Task: estimate the r2SCAN result for TlSr2ScO5 (space group Ima2).
Answer: per-atom electron population of the occupied Tl(6s) states 0.9, VBM-referenced center of mass of the occupied Tl 6s partial DOS -5.49 eV, per-atom electron population of the occupied Tl(6p) states 0.8, VBM-referenced center of mass of the occupied Tl 6p partial DOS -2.73 eV, per-atom electron population of the occupied Sc(3d) states 1.3 and VBM-referenced center of mass of the occupied Sc 3d partial DOS -2.29 eV

Task: estimate the r2SCAN+rVV10 result for C18H20Au2N8 (space group P-1).
Answer: per-atom electron population of the occupied Au(5d) states 9.5, VBM-referenced center of mass of the occupied Au 5d partial DOS -2.15 eV, per-atom electron population of the occupied C(2p) states 2.7, VBM-referenced center of mass of the occupied C 2p partial DOS -4.51 eV, per-atom electron population of the occupied N(2p) states 3.6 and VBM-referenced center of mass of the occupied N 2p partial DOS -3.66 eV

Task: estimate the r2SCAN+rVV10 result for ordered Hg0.8Cd0.2Se (space group P3m1).
Answer: per-atom electron population of the occupied Hg(5d) states 10, occupied Hg 5d band center relative to the Fermi level -6.65 eV, per-atom electron population of the occupied Cd(4d) states 10, occupied Cd 4d band center relative to the Fermi level -8.32 eV, per-atom electron population of the occupied Se(4p) states 5.0 and occupied Se 4p band center relative to the Fermi level -2.53 eV

Q: What does r2SCAN give for Pd12Sn3Te (space group P4/mmm)?
A: The per-atom electron population of the occupied Te(5s) states is 1.8, the occupied Te 5s band center relative to the Fermi level is -12.37 eV, the per-atom electron population of the occupied Te(5p) states is 3.8 and the occupied Te 5p band center relative to the Fermi level is -5.28 eV.